MgSnPbBr6 [P312] (pressure: 4 GPa) was studied in HSE06@PBE, where its theoretical band gap equals 2.36 eV. Within DFT-PBE, HfTiO4 [Pc] (+0.5% equibiaxial strain in (001)) is found to have a mean electron mass of 2.19 electron masses. Within DFT-r2SCAN, Ge3Si5 [R3m] (remark: doubtful: it includes the strain energy of another functional's geometry) is found to have an energy of formation of 0.02 eV per atom. Within PBEsol0, InGa3P4 [P-4m2] (on the lattice of InGa3As4) is found to have a theoretical smallest direct gap of 1.958 eV. Within optB88-vdW, ReSTe [R3m] is found to have a density of states within about 0.2 eV of the Fermi level of 0.880 states/eV per atom and a mean Fermi velocity of 2.609 10⁵ m/s. WMoSe3Te [P3m1] (-2.25% uniaxial strain parallel to [11-20]) was studied in rev-vdW-DF2, where its hole mass (harmonic mean over directions) equals 1.324 m_e, its energy relative to the unstrained cell equals 6.094 meV/atom and its uniaxial stress, positive in tension equals -4.018 GPa. Within DFT-r2SCAN, L11 PtCu [R-3m] is found to have a volume of 13.6 Å³ per atom. Within PET-OMat-S (machine-learned potential), Fe3CoB2 [Fmm2] (-0.8% biaxial strain in the (010) plane) is found to have a volume of 8.9 Å³ per atom. Within DFT-PBEsol, Sn2Si3Ge5 [C2] is found to have a lowest optical phonon at the zone centre (negative if imaginary) of 79.54 cm⁻¹. Within DFT-PBE, CaPbNb2O6 [P4/mmm] is found to have a density of states within about 0.2 eV of the Fermi level of 0.331 states/eV per atom. ZrWTe8 [P422] (+0.8% uniaxial strain parallel to [110]) was studied in DFT-PBEsol, where its volume equals 29.0 Å³ per atom. HfTiN2 [Pmmn] was studied in vdW-DF-C09, where its volume equals 10.5 Å³ per atom.